PET-OMat-S (machine-learned potential) gives Lu2S3 in Pnma a volume of 20.3 Å³/atom.

r²SCAN predicts that Cr5Co in Cmmm (remark: not the ground state; doubtful: it includes the strain energy of another functional's geometry) has an energy of formation of 0.28 eV/atom.

PET-MAD-S 1.6 (machine-learned potential) gives Hf4TeSe3 in Cc (Cc atomic arrangement with 50% mixed pairs) an energy of formation of -1.10 eV/atom.

PBEsol predicts that Li2WF6 in P312 has a volume of 11.1 Å³/atom.

PBEsol gives Zr4SnC2Sb in P-6m2 (at 3 GPa) a volume of 17.2 Å³/atom.

PBEsol predicts that BeAg2SnS4 in I-42m (remark: doubtful: the gap is so narrow that the bands may be inverted) has a hole mass (harmonic mean over directions) of 0.183 m_e.

PBEsol+SOC predicts that CoAg in R-3m (external pressure of 8 GPa) has a calculated band gap of 0.00 eV.

r²SCAN gives IrCo2PtAl4 in R-3m a net moment of 0.24 μB/atom.

PBEsol predicts that Ag2O3 in Fdd2 (-1% isotropic strain within the (100) plane) has a hole mass (harmonic mean over directions) of 2.718 m_e, an energy relative to the unstrained cell of 1.471 meV/atom and a mean in-plane stress, positive in tension of -1.702 GPa.

HSE06 gives HgO in I4/mmm (remark: doubtful: it includes the strain energy of another functional's geometry) an energy of formation of -0.08 eV/atom. When HgO (yellow, orthorhombic, Pnma) is measured, the formation enthalpy is -90.83 kJ/mol (298 K).

r²SCAN+SOC predicts that Mg4Sn3 in Immm (external pressure of 0.5 GPa) has a density of states within about 0.2 eV of the Fermi level of 0.366 states/eV per atom.

mBJ gives CaBi2O6 in P-31m (+1% isotropic strain within the (10-10) plane) a mean electron mass of 0.57 m_e.